{"compound": "F_O defect in a-In-Ga-Zn-O with a cation ratio of In:Ga:Zn = 3:1:1", "system": "on a threefold-coordinated O site with In neighbors at 2.09, 2.12 and 2.15 Å in the pristine host", "method": "r²SCAN", "remark": "a learned potential made the glass; not checked against measurements; one site in one model", "reaction energy of filling the O vacancy (negative if favourable) (from ½F2, charge +2 when empty and +1 when filled, Fermi level at the conduction band minimum) [eV]": -4.33}
{"compound": "an isolated pair of neutral He and Ge atoms", "system": "lowest electronic state found, spin-unrestricted", "method": "scalar-relativistic r²SCAN", "net number of unpaired spins (0.7 Å apart)": 2, "net number of unpaired spins (0.8 Å apart)": 2, "net number of unpaired spins (0.9 Å apart)": 2, "net number of unpaired spins (1 Å apart)": 2, "net number of unpaired spins (1.1 Å apart)": 2, "net number of unpaired spins (1.2 Å apart)": 2}
{"compound": "[Ga(H2O)6]³⁺(aq) + C4H2O4²⁻(aq) ⇌ [Ga(C4H2O4)(H2O)4]⁺(aq) + 2 H2O", "system": "ligand, in any protonation state: maleate", "method": "LC-ωPBE-D3(BJ)/SMD//B3LYP-D4 with no outer waters", "remark": "the same calculation in ωB97M-V/SMD missed its lab check; the method's mean absolute error on like measurements is 8.8 log units", "log10 of the binding constant at 25 °C": 21.8}
{"compound": "bare ruthenium(0001)", "system": "reaction C5H7O2* + NH3 → Hacac + NH2* at a full inhibitor layer of acetylacetone (enol) (bound by Hacac → C5H7O2* + ½ H2; 2.5 per nm²), surface cell area 1.57 nm², p = 10 Pa", "method": "transition-state theory on rev-vdW-DF2//r²SCAN+rVV10", "remark": "r2SCAN+rVV10 missed its lab check on layers' densities and losses; a higher saddle may lie on the way", "Arrhenius activation energy of the reaction from the adsorbed state (250 °C) [eV]": 1.23, "log10 of the rate constant of the reaction from the adsorbed state in s⁻¹ (250 °C)": 1.9, "log10 of the reverse rate constant in s⁻¹ (250 °C)": 6.7, "log10 of the reaction probability per collision (250 °C)": -10.2}